{"formula": "tetragonal HfTiO4", "sg": "P-421m, tetragonal", "case": "neutral v_Hf center, cell size N_atoms = 24", "xc": "DFT (PBE)", "average nearest-neighbor outward relaxation at the defect site [Å]": 0.186, "maximum host-atom displacement Δr_max [Å]": 0.476}
{"formula": "hexagonal VTaSe4", "sg": "P-6m2, hexagonal", "case": "neutral vanadium antisite on the Ta site, -0.8% biaxial strain in the (0001) plane, 24-atom supercell", "xc": "PBE+D3(BJ)", "average nearest-neighbor outward relaxation at the defect site [Å]": -0.055, "maximum host-atom displacement Δr_max [Å]": 0.056}
{"formula": "hexagonal WSiC2", "sg": "P63mc, hexagonal", "case": "neutral v_C center (3-fold site), cell size N_atoms = 32", "xc": "DFT (PBE)", "average nearest-neighbor outward relaxation at the defect site [Å]": -0.108, "maximum host-atom displacement Δr_max [Å]": 0.362}
{"formula": "rhombohedral CuAl7", "sg": "R-3m, rhombohedral", "case": "neutral v_Cu center, cell size N_atoms = 32", "xc": "DFT (PBE)", "average nearest-neighbor outward relaxation at the defect site [Å]": -0.033, "maximum host-atom displacement Δr_max [Å]": 0.066}
{"formula": "tetragonal Fe2Ni", "sg": "I4/mmm, tetragonal", "case": "neutral v_Fe center, cell size N_atoms = 27", "xc": "DFT (PBE)", "average nearest-neighbor outward relaxation at the defect site [Å]": -0.036, "maximum host-atom displacement Δr_max [Å]": 0.130}
{"formula": "tetragonal Sr2SeS", "sg": "P4/nmm, tetragonal", "case": "neutral v_S center (site 1 of 2), cell size N_atoms = 32", "xc": "DFT (PBE)", "average nearest-neighbor outward relaxation at the defect site [Å]": 0.007, "maximum host-atom displacement Δr_max [Å]": 0.031}
{"formula": "trigonal Mo2S2SeTe", "sg": "P3m1, trigonal", "case": "neutral Te_Mo center (next to 6 S), cell size N_atoms = 24", "xc": "PBE+D3(BJ)", "average nearest-neighbor outward relaxation at the defect site [Å]": 0.132, "maximum host-atom displacement Δr_max [Å]": 0.142}
{"formula": "hexagonal NbWB4", "sg": "P-6m2, hexagonal", "case": "neutral v_Nb center, cell size N_atoms = 48", "xc": "DFT (PBE)", "average nearest-neighbor outward relaxation at the defect site [Å]": -0.015, "maximum host-atom displacement Δr_max [Å]": 0.052}
{"formula": "orthorhombic PbHfO3", "sg": "Pbam, orthorhombic", "case": "neutral v_Pb center (8-fold site), cell size N_atoms = 40", "xc": "DFT (PBEsol)", "average nearest-neighbor outward relaxation at the defect site [Å]": 0.170, "maximum host-atom displacement Δr_max [Å]": 0.479}
{"formula": "monoclinic RuCoSi2", "sg": "P21, monoclinic", "case": "neutral v_Co center, cell size N_atoms = 32", "xc": "DFT (PBEsol)", "average nearest-neighbor outward relaxation at the defect site [Å]": -0.037, "maximum host-atom displacement Δr_max [Å]": 0.146}
{"formula": "HfTiSi2", "sg": "Pmn21", "case": "neutral Ti vacancy, 32-atom cell", "xc": "DFT (PBEsol)", "average nearest-neighbor outward relaxation at the defect site [Å]": -0.080, "maximum host-atom displacement Δr_max [Å]": 0.128}
{"formula": "trigonal ZrSnS2Se2", "sg": "P3m1, trigonal", "case": "neutral Se_S center (next to 3 Zr), cell size N_atoms = 24", "xc": "PBE+D3(BJ)", "average nearest-neighbor outward relaxation at the defect site [Å]": 0.029, "maximum host-atom displacement Δr_max [Å]": 0.034}
{"formula": "rhombohedral SiC3", "sg": "R3m, rhombohedral", "case": "neutral v_C center (next to 4 C), biaxial ε∥ = -0.75% in (0001) ({111} in cubic indices), 28 atoms/cell", "xc": "DFT (PBEsol)", "average nearest-neighbor outward relaxation at the defect site [Å]": 0.227, "maximum host-atom displacement Δr_max [Å]": 0.347}
{"formula": "pyrite IrTe2", "case": "neutral Te_Ir center, cell size N_atoms = 24", "xc": "DFT (PBE)", "average nearest-neighbor outward relaxation at the defect site [Å]": 0.234, "maximum host-atom displacement Δr_max [Å]": 0.235}
{"formula": "tetragonal InGaAl2N4", "sg": "P-42m, tetragonal", "case": "neutral v_In center, cell size N_atoms = 32", "xc": "DFT (PBE)", "average nearest-neighbor outward relaxation at the defect site [Å]": 0.046, "maximum host-atom displacement Δr_max [Å]": 0.049}
{"formula": "WC-type NbN", "case": "neutral v_Nb center, cell size N_atoms = 36", "xc": "DFT (PBE)", "average nearest-neighbor outward relaxation at the defect site [Å]": 0.114, "maximum host-atom displacement Δr_max [Å]": 0.162}
{"formula": "monoclinic BaC2N2S2", "sg": "C2/c, monoclinic", "case": "neutral v_C center, cell size N_atoms = 28", "xc": "DFT (r2SCAN)", "average nearest-neighbor outward relaxation at the defect site [Å]": -0.189, "maximum host-atom displacement Δr_max [Å]": 1.061}
{"formula": "α-MoGe2", "case": "neutral v_Ge center (10-fold site), cell size N_atoms = 24", "xc": "DFT (PBE)", "average nearest-neighbor outward relaxation at the defect site [Å]": -0.001, "maximum host-atom displacement Δr_max [Å]": 0.095}
{"formula": "monoclinic HfZrSe2Te2", "sg": "P2/m, monoclinic", "case": "neutral v_Zr center, cell size N_atoms = 24", "xc": "PBE+D3(BJ)", "average nearest-neighbor outward relaxation at the defect site [Å]": -0.152, "maximum host-atom displacement Δr_max [Å]": 0.367}
{"formula": "monoclinic Pb3ZrTi2O9", "sg": "Cm, monoclinic", "case": "neutral v_O center (site 5 of 6), cell size N_atoms = 30", "xc": "DFT (PBEsol)", "average nearest-neighbor outward relaxation at the defect site [Å]": 0.114, "maximum host-atom displacement Δr_max [Å]": 0.264}
{"formula": "trigonal Pt2Si", "sg": "P31m, trigonal", "case": "neutral v_Si center (9-fold site), cell size N_atoms = 27", "xc": "DFT (PBEsol)", "average nearest-neighbor outward relaxation at the defect site [Å]": -0.047, "maximum host-atom displacement Δr_max [Å]": 0.249}
{"formula": "spinel CoCr2O4", "sg": "Fd-3m, cubic", "case": "neutral v_Co center, cell size N_atoms = 28", "xc": "DFT (r2SCAN)", "average nearest-neighbor outward relaxation at the defect site [Å]": 0.115, "maximum host-atom displacement Δr_max [Å]": 0.115}
{"formula": "monoclinic Hf3Zr3N4O6", "sg": "Cm, monoclinic", "case": "neutral v_Zr center (site 3 of 3), cell size N_atoms = 32", "xc": "DFT (r2SCAN)", "average nearest-neighbor outward relaxation at the defect site [Å]": 0.133, "maximum host-atom displacement Δr_max [Å]": 0.235}
{"formula": "monoclinic Mg5ZnS6", "sg": "C2/m, monoclinic", "case": "neutral Mg_S center (next to 6 Mg), cell size N_atoms = 24", "xc": "DFT (r2SCAN)", "average nearest-neighbor outward relaxation at the defect site [Å]": 0.204, "maximum host-atom displacement Δr_max [Å]": 0.240}
{"formula": "orthorhombic SnSi3Ge4", "sg": "Amm2, orthorhombic", "case": "neutral v_Sn center, cell size N_atoms = 32", "xc": "DFT (PBEsol)", "average nearest-neighbor outward relaxation at the defect site [Å]": -0.453, "maximum host-atom displacement Δr_max [Å]": 0.655}
{"formula": "trigonal In2GaSb3", "sg": "P3m1, trigonal", "case": "neutral In_Ga center, cell size N_atoms = 24", "xc": "DFT (PBEsol)", "average nearest-neighbor outward relaxation at the defect site [Å]": 0.113, "maximum host-atom displacement Δr_max [Å]": 0.140}
{"formula": "orthorhombic Fe3CoB2", "sg": "Fmm2, orthorhombic", "case": "neutral Fe_Co center, 24-atom supercell at +1.6% (010) epitaxial strain, {110} in tetragonal indexing", "xc": "DFT (LDA)", "average nearest-neighbor outward relaxation at the defect site [Å]": -0.001, "maximum host-atom displacement Δr_max [Å]": 0.012}
{"formula": "monoclinic NaOH", "sg": "P21/m, monoclinic", "case": "neutral v_O center, cell size N_atoms = 24", "xc": "DFT (PBEsol)", "average nearest-neighbor outward relaxation at the defect site [Å]": -0.767, "maximum host-atom displacement Δr_max [Å]": 0.767}
{"formula": "GeSi2N4", "sg": "P21/m", "case": "neutral N vacancy (site 2 of 4), 28-atom cell", "xc": "DFT (PBE)", "average nearest-neighbor outward relaxation at the defect site [Å]": -0.072, "maximum host-atom displacement Δr_max [Å]": 0.228}
{"formula": "K2SbNbO6", "sg": "Pm", "case": "neutral O vacancy (site 3 of 5), 30-atom cell", "xc": "DFT (PBEsol)", "average nearest-neighbor outward relaxation at the defect site [Å]": 0.194, "maximum host-atom displacement Δr_max [Å]": 0.272}
{"formula": "Ta2NbC3", "sg": "Immm", "case": "neutral Nb vacancy, 30-atom cell", "xc": "DFT (PBE)", "average nearest-neighbor outward relaxation at the defect site [Å]": 0.036, "maximum host-atom displacement Δr_max [Å]": 0.102}
{"formula": "HfTaN2", "sg": "P-6m2", "case": "neutral N vacancy, 36-atom cell", "xc": "DFT (PBE)", "average nearest-neighbor outward relaxation at the defect site [Å]": 0.000, "maximum host-atom displacement Δr_max [Å]": 0.074}